compound  system  functional  remark  E_elec(products) − E_elec(reactants) [eV]  thermodynamic driving force as ΔG of reaction at 200 °C, each gas at 1 bar [eV]  thermodynamic driving force as ΔG of reaction at 300 °C, each gas at 1 bar [eV]  thermodynamic driving force as ΔG of reaction at 400 °C, each gas at 1 bar [eV]
reaction TiCpCl3(g) + 2 SiH3CH3(g) → TiSi2(s) + CpH(g) + 2 CH4(g) + 3 HCl(g)  -  r²SCAN+rVV10//rev-vdW-DF2  this method missed its lab check, putting depositions too far uphill  2.64  1.05  0.71  0.38
the reaction Ni(EtCp)2(g) + SiH4(g) → NiSi(s) + EtCpH(g) + cyclo[C(CHCH3)CHCHCHCH](g) + 2 H2(g)  EtCpH: 1-ethylcyclopentadiene  RPBE//rev-vdW-DF2  this method missed its lab check, putting depositions too far uphill  -0.96  -2.32  -2.57  -2.83
reaction Ru(acac)3(g) + 23/2 O3(g) → Ru(s) + 15 CO2(g) + 21/2 H2O(g)  acac: acetylacetonate  RPBE//rev-vdW-DF2  this method missed its lab check, putting depositions too far uphill  -88.16  -96.54  -98.35  -100.13
reaction Cu(s) + HI(g) → CuI(s) + 1/2 H2(g)  -  rev-vdW-DF2  not checked against measurements  -0.65  -0.26  -0.19  -0.12
the reaction Co(CH2CHCH2)(CO)3(g) + 1/6 (CH3)2NNH2(g) → Co(s) + 3/2 CH2CCH2(g) + 3/2 CO2(g) + 1/3 HCN(g)  -  RPBE//rev-vdW-DF2  this method missed its lab check, putting depositions too far uphill  1.09  -0.47  -0.76  -1.05
reaction Co(tmeda)Cl2(g) + 5/2 Al(CH3)2Cl(g) → CoAl(s) + 3/2 AlCl3(g) + 9/2 C2H2(g) + 2 HCN(g) + 10 H2(g)  tmeda: tetramethylethylenediamine  optB88-vdW//rev-vdW-DF2  this method missed its lab check, putting depositions too far uphill  15.33  3.93  2.06  0.17
reaction Cu(hfac)(cod)(g) + 2 Al(CH3)3(g) → CuAl(s) + Al(hfac)(CH3)2(g) + 1/2 cod(g) + 1/2 cyclo[CHCHCHCHCHCHCHCH](g) + 1/2 C2H4(g) + 3 CH4(g)  cod: 1,5-cyclooctadiene, hfac: hexafluoroacetylacetonate  RPBE//rev-vdW-DF2  this method missed its lab check, putting depositions too far uphill  -2.87  -4.14  -4.39  -4.63
reaction Ni(dmap)2(g) + 2 SiH4(g) → NiSi2(s) + Hdmap(g) + CH3N(CH3)CH2C(CH3)O(g) + 4 H2(g)  Hdmap: 1-dimethylamino-2-propanol, dmap: 1-dimethylamino-2-propoxide  rev-vdW-DF2  this method missed its lab check, putting depositions too far uphill  -1.32  -3.62  -4.06  -4.50
reaction 2 Co(iPr-amd)2(g) + 11 Al(CH3)3(g) + 19/2 H2(g) → Co2Al9(s) + 2 AlH2(iPr-amd)(g) + 6 CH3CHCH2(g) + 4 HCN(g) + 27 CH4(g)  iPr-amd: N,N'-diisopropylacetamidinate  rev-vdW-DF2  this method missed its lab check, putting depositions too far uphill  -14.04  -21.96  -23.73  -25.40
the reaction Ni(Me-amd)2(g) + 3 Al(CH3)3(g) → NiAl(s) + 2 Al(Me-amd)(CH3)2(g) + 5 CH3(g)  Me-amd: N,N'-dimethylacetamidinate  rev-vdW-DF2  this method missed its lab check, putting depositions too far uphill  3.70  1.53  1.16  0.78
the reaction Pt(CH3)3Cp(g) + 73/8 O2(g) → Pt(s) + 8 CO2(g) + 19/4 H2(g) + 9/4 H2O(g)  -  RPBE//rev-vdW-DF2  this method missed its lab check, putting depositions too far uphill  -37.02  -39.97  -40.47  -40.98
the reaction 2 Co(iPr-dad)2(g) + SiHCl3(g) → Co2Si(s) + 21/2 C2H4(g) + 8 HCN(g) + 3 CH4(g) + 3 HCl(g)  iPr-dad: 1,4-diisopropyl-1,4-diazabutadiene  rev-vdW-DF2  this method missed its lab check, putting depositions too far uphill  19.24  0.79  -2.62  -6.01